DFT results

When MoO(NH₃)* dissociation to MoO* + NH₃* on β-Mo₂N(001) (Mo/N termination) is calculated with RPBE//rev-vdW-DF2, the transition-state energy relative to the adsorbed reactant is 1.18 eV. When an O atom (neighbours Ga at 1.87 Å (which has 4 O), Ga at 2.04 Å (4 O), In at 2.16 Å (4 O); 1.81 Å from the defect) at an O vacancy (charge +2; the missing O was bonded to 3 In and 1 Ga; nearest metals Ga at 2.1 Å, In at 2.3 Å, In at 2.6 Å, In at 2.6 Å and Ga at 3.3 Å) in low-density non-crystalline InGaZnO₄ (mass density 5.53 g/cm³) (1 eV broadening, energy scale calibrated to ZnO's measured peak) is calculated with LAK with a full core hole on r2SCAN geometries (remark: such values missed their lab check; a learned potential made the glass; includes a lasting rearrangement of the glass), the oxygen K-edge photoabsorption onset (defined by σ reaching 0.25 Mb) is 531.79 eV, the center of gravity of the O K-edge absorption from 528 to 548 eV is 538.20 eV, the 1st peak energy in O K-XANES (of 3 peaks) is 532.9 eV, the O K-edge absorption peak energy (2nd of 3 peaks) is 537.4 eV and the position of the 3rd of 3 oxygen K-edge X-ray absorption peaks is 543.1 eV. We ran r2SCAN + spin-orbit coupling + Boltzmann transport on LiPt7 (Fm-3m) (remark: the same calculation in r2SCAN missed its lab check) and found that its phonon-limited electron mean free path at 295 K, calculated as ρλ divided by the phonon-limited resistivity is 4.19 nm and its current-weighted electron mean free path at 295 K is 5.02 nm. When an O vacancy with 2 H added, near the interface between amorphous SiO₂ and the amorphous InGaZnO₄ beneath it (model 2) (1.3 Å into the amorphous InGaZnO4 from interface 2) is calculated with DFT-HSE06 (remark: one site in one model; the passivant doesn't stay bonded at the defect), the M_tot (spin) for charge state +4 is 0.00 Bohr magnetons. We ran r2SCAN+rVV10//rev-vdW-DF2 on adsorbed NO on Sc–Si-terminated ScSi(010) (lattice constants ordered c < a < b) (remark: the same calculation in rev-vdW-DF2 missed its lab check) and found that its adsorbate binding energy (negative = attractive) is -3.49 eV and its formation energy E_f with respect to gaseous NH₃, H₂O and H₂ is 0.97 eV. We ran r2SCAN+rVV10//rev-vdW-DF2 on the Mo(PF₂)(PF₃) adsorbate on Mo(110) (remark: the same calculation in rev-vdW-DF2 missed its lab check; some starts fell apart, so it may be short-lived) and found that its formation energy relative to Mo(s), HF(g), PH₃(g) and H₂(g) is -5.41 eV. We ran DFT-r2SCAN on a free-standing 2.18 nm thick (111) film of NiSi₂ (Fm3̄m, No. 225) (21 atomic layers, both faces Si-terminated and cut 0.78 Å above the next Ni layer, 300 K, current along [10-1]) (remark: not checked against measurements) and found that its ballistic conductance divided by width (G_b/W) is 13.4 G₀/nm, its area-normalized ballistic conductance is 0.478 ×10¹⁵ S/m², its area-normalized ballistic conductance relative to bulk is 0.867 and its conductivity ratio σ/σ_bulk assuming equal, constant relaxation times is 0.710. When the gas-phase dissociative electron attachment e⁻ + SiMeEt → SiEt + CH3⁻ is calculated with CCSD(T)//ωB97X-D3(BJ) (remark: not checked against measurements), the thermodynamic threshold energy at 0 K is 3.09 eV. When a C atom (in C2H3O2; bonded to 3 H and C) of reacted acetic acid (split into C2H3O2 (on Zn) and H (on O)) on hydroxylated wurtzite ZnO(0001), with 5.6 bridging OH per nm² (coverage 0.92 per nm²) is calculated with HSE06 ΔSCF on r2SCAN+rVV10 geometries (remark: the slab has an unscreened polarization field; the slab's own field lowers the top's lines by roughly 0.2 eV against the substrate's; other products may be lower), the C 1s binding energy (referenced to the vacuum level of the adsorbate-free surface, calibrated to one measured line) is 289.09 eV. When wurtzite-type Al₀.₇₅Sc₀.₂₅N with yttrium substituted on 12.5% of the cation sites (stress-free, one quasi-random Al30Sc12Y6N48 cell) is calculated with DFT (LDA), the longitudinal wave velocity along the c axis at constant electric displacement is 8.16 km s⁻¹. We ran RPBE//rev-vdW-DF2 on the reaction SiH2I2* → SiHI2* + H* on Ru/Si-terminated CsCl-type RuSi(110) (remark: the barrier may be too low, as DFT didn't follow the whole path; it probably has a faster way to split; the saddle is mainly another motion than the bond's breaking) and found that its transition-state energy relative to the adsorbed reactant is 0.31 eV and its transition-state energy referenced to the vapor-phase reactant is -0.49 eV. We ran optB88-vdW//r2SCAN+rVV10 on the reaction [C5H13O2Si]* + Mo(CO)6 → [C5H13O2Si]Mo(CO)5* + CO at a full inhibitor layer of trimethoxy(propyl)silane (bound by Si(nPr)(OMe)3 → SiC5H13O2* + CH2O* + ½ H2; 2.0 per nm²) on clean W(110) (1.48 nm² cell) (remark: not checked against measurements) and found that its reaction energy to the adsorbed products, relative to the separated reactants is 0.81 eV. When aqueous [Ge(OH)2(H2O)] (trigonal pyramidal, singlet) is calculated with B3LYP-D4/C-PCM with 12 explicit outer waters, the d_avg(Ge–OH) is 1.875 Å, the mean bond length ⟨Ge–O_w⟩ is 2.106 Å, the average number of HBs donated to the outer solvating waters is 3.5 and the avg. no. of H-bonds accepted from outer H₂O is 3.5. When Zr₃Al₂ (P4₂/mnm, No. 136) (r2SCAN structure) is calculated with HSE06 + Boltzmann transport with a constant mean free path (remark: not checked against measurements), the orbital magnetoresistance with the field perpendicular to the current (three-axis average, field × mean free path = 100 T nm) is 3.4 %, the orbital magnetoresistance with the field perpendicular to the current (three-axis average, field × mean free path = 1000 T nm) is 58 %, the three-axis-averaged longitudinal orbital magnetoresistance at Bλ = 100 T·nm is 1.7 % and the three-axis-averaged longitudinal orbital magnetoresistance at Bλ = 1000 T·nm is 21 %. We ran PBE0-D3(BJ)//ωB97X-D3(BJ) on the gas-phase dissociative electron attachment e⁻ + B(OiPr)2 → B(OiPr) + OiPr⁻ (remark: not checked against measurements) and found that its thermodynamic threshold energy at 0 K is 2.17 eV. We ran HISS + one-dimensional multiphonon theory with HSE06 coupling on a Mo interstitial defect (Moᵢ) in monoclinic HfO₂ (P2₁/c, No. 14) (net spin 1 μB at charge -1 and 0 μB at charge -2) (remark: the carrier changes its orbital on the way; such values missed their lab check badly, and real capture can be far faster) and found that its electron capture cross-section σ_n at room temperature via direct multiphonon emission, defect charge q = -1 before capture is 3.5e-18 cm². We ran DFT-HSE06 on a vacant Si site near the interface between a pseudomorphic Si₀.₇₅Ge₀.₂₅ layer and its Si(001) substrate (3.4 Å into the Si0.75Ge0.25 from interface 1, at a site bonded to 4 Si) (remark: one site in one model) and found that its M_tot (spin) for charge state -2 is 0.00 Bohr magnetons and its shortest distance between Si atoms on opposite sides of the vacancy, charge state -2 is 2.51 Å. When an N atom (bonded to 2 H and C, and to Ru of the surface) of intact adsorbed aniline on pristine RuAl(110) (coverage 1.00 per nm²) is calculated with PBEsol ΔSCF on r2SCAN+rVV10 geometries (remark: not checked against measurements), the core-level N 1s binding-energy shift (relative to N bonded to 2 H and C in gaseous aniline, after adding the adsorbate-free surface's work function) is -0.06 eV. We ran r2SCAN+rVV10 on the reaction Hf(acac)4* → Hf vacancy + Hf(acac)4(g) at a top Hf atom (originally bonded to 6 F) on a-HfF₄ (1.39 nm² cell) (remark: not checked against measurements; a state may be metastable; crowded by its periodic images; includes a rearrangement of the surface; one site of one small amorphous model) and found that its E_des(etch product) is 2.98 eV. We ran LAK on r2SCAN geometries on an In atom (bonded to 6 O at 2.09 to 2.26 Å) in amorphous indium gallium zinc oxide with an atomic ratio of In:Ga:Zn = 4:2:3 (defect-free, quenched sample 1) (remark: such values missed their lab check, which had only other elements; a learned potential made the glass) and found that its ¹¹⁵In NMR quadrupolar coupling parameter C_Q is -65 MHz. When an otherwise bare InP(110) slab with adsorbed GaMe3 (coverage 0.68 per nm², reacted: split into GaC2H6 (on P) and CH3 (on In), 1 Ga-C bond opened) is calculated with HSE06-D3//r2SCAN+rVV10 (remark: the same calculation in r2SCAN+rVV10 missed its lab check; other products may be lower), the reactive adsorption energy relative to the gas-phase molecule (negative = exothermic) is -1.57 eV. We ran ωB97M-V//ωB97X-D3(BJ) on the gas-phase ion-pair formation e⁻ + Me-amd → CH3NCNCH3⁺ + CH3⁻ + e⁻ (parent molecule: the neutral radical of the N,N'-dimethylacetamidinato ligand) (remark: not checked against measurements) and found that its thermodynamic threshold energy at 0 K is 9.76 eV. When diffusion of the Ti vacancy along the coincidence interface of C54 TiSi2(001) with bcc Ta(110) (matched at 6:15 surface cells, rotated by 10.7°, Ta strained by 1.6% and 0.2%, with a the shortest axis and c the longest) is calculated with RPBE (remark: the same calculation in r2SCAN missed its lab check; an idealized interface), the defect segregation energy, E_seg, from the TiSi₂ bulk to the boundary (negative for attraction) is -2.16 eV. We ran rev-vdW-DF2 on In_Sn in free-standing puckered monolayer SnSe (remark: not checked against measurements) and found that its E_form of the neutral defect relative to elemental solid In and α-Sn is 0.39 eV. When the reaction O-H* + Si(nPr)(OMe)3 → O-Si(nPr)(OMe)2* + MeOH (Si(nPr)(OMe)3 = trimethoxy(propyl)silane) on amorphous Ta2O5 with 4.7 OH per nm² (1.27 nm² cell, gas at 10 Pa) is calculated with transition-state theory on optB88-vdW//r2SCAN+rVV10 (remark: r2SCAN+rVV10 missed its lab check on sticking probabilities; one patch of a glass that a learned potential made; other bonds change too; the saddle may be that of another motion; the slab has a lower form), the log₁₀ of the net reaction rate per surface site (s⁻¹) at 150 °C, side reactions ignored is 0.1, the log₁₀ of the net reaction rate per surface site (s⁻¹) at 250 °C, side reactions ignored is 0.6, the log₁₀ of the net reaction rate per surface site (s⁻¹) at 350 °C, side reactions ignored is -0.2 and the log₁₀ of the net reaction rate per surface site (s⁻¹) at 450 °C, side reactions ignored is -0.8. When the gas-phase ion-pair formation e⁻ + WCpH2 → WCpH⁺ + H⁻ + e⁻ is calculated with PBE0-D3(BJ)//ωB97X-D3(BJ) (remark: not checked against measurements; a ground state's spin is unsure), the thermodynamic threshold energy at 0 K is 8.62 eV. We ran CCSD(T)//ωB97X-D3(BJ) on dissociative electron attachment to gas-phase Se(NH₂) giving Se⁻ + NH₂ (remark: not checked against measurements) and found that its thermodynamic threshold energy at 0 K is 0.70 eV. When vanadium at a substitutional site in hcp Ru (P6₃/mmc, No. 194) is calculated with RPBE (remark: the same calculation in PBEsol missed its lab check), the defect relaxation volume is -0.4 Å³, the biaxial strain coefficient of the formation energy, (001) plane, tensile strain positive is 16 meV/% and the strain derivative of the defect formation energy under uniaxial tension along [100] is 6 meV/%. We ran transition-state theory on r2SCAN+rVV10 on the reaction [C2H3O2]* + Ta(NMe2)5 → NMe2* + [C2H3O2]Ta(NMe2)4 (Ta(NMe2)5 = pentakis(dimethylamido)tantalum) at a full inhibitor layer of acetic acid (bound by AcOH + OH* → C2H3O2* + H2O; 0.7 per nm²) on methylated amorphous SiO₂ with 2.8 Si-CH₃/nm² and 1.4 OH/nm² (model of SiOCH) (1.45 nm² cell, gas at 10 Pa) (remark: not checked against measurements; one patch of a glass that a learned potential made; the slab may have a lower form; with estimated vibrations) and found that its log10 of the prefactor of the reaction from the adsorbed state in s⁻¹ at 250 °C is 13.9 and its log10(k/s⁻¹) from the adsorbed state at 250 °C is -5.8. We ran r2SCAN+rVV10 on a gain peak (mostly the N-H stretch of hydrogen-bonded NH2 bonded to Si) in the infrared difference spectrum (after less before, reacting groups only, field normal to the surface, 20 cm-1 line width) of the step N-H* + Hf(NEtMe)4 → N-Hf(NEtMe)3* + HNEtMe on β-Si₃N₄(0001) with surface densities of 6.0 nm⁻² for NH₂ and 6.0 nm⁻² for NH (1.5 nm² cell) (remark: such values missed their lab check in r2SCAN+rVV10; the product may have lower forms) and found that its harmonic frequency ω is 3385 cm^-1. When Si-doped monoclinic ZrO₂ (P21/c) with 6.25% of cation sites substituted (stress-free, one quasi-random Zr30Si2O64 cell) is calculated with DFT-HSE06 (remark: not checked against measurements), the average high-frequency dielectric constant ε_∞ is 4.41. When wurtzite-type GaN with boron substituted on 4.17% of the cation sites ((0001) film at -3% biaxial strain, one quasi-random Ga46B2N48 cell, single domain) is calculated with DFT-PBEsol (remark: the same calculation in r2SCAN+rVV10 missed its lab check), the effective thin-film piezoelectric coefficient d33,f (substrate-clamped, along the surface normal) is 0.85 pm/V.